| crystal | system | functional | remark | d_min(Si–N) at the defect [angstrom] | total magnetic moment (spin contribution) [μB] |
|---|---|---|---|---|---|
| beta-Si3N4 | (Si_N + Hf_Si) complex, q = +4, point group Cs | r²SCAN | further local modes may be missing | 1.661 | 1 |